First-principles data

c-Si, defect pair of carbon at a substitutional site and antimony at a substitutional site, charge -1, Cs but nearly C3v symmetry
functional: RPBE at r²SCAN's lattice
mean distance from C to 3 Si neighbours (for the defect's C, 64-site cell, one k-point): 1.911 Å